First-principles data

bare Cu(111) versus amorphous Si3N4 with surface densities of 4.3 nm⁻² NH2 and 4.3 nm⁻² NH, initial uptake of tetrakis(tert-butoxo)hafnium after the inhibitor 3-hexyne (100 Pa; a full layer wherever it stays), precursor at 10 Pa | transition-state theory on optB88-vdW//r²SCAN+rVV10 (no better than guessing on published processes) (remark: r2SCAN+rVV10 missed its lab check on sticking probabilities; first steps on ideal surfaces, not a film's selectivity; one patch of a glass that a learned potential made; the slab has a lower form; this approach missed its lab check on selectivity; uptake on Cu(111) is rough) | log10 of the uptake rate on Cu(111) over that on Si3N4 (150 °C) -0.5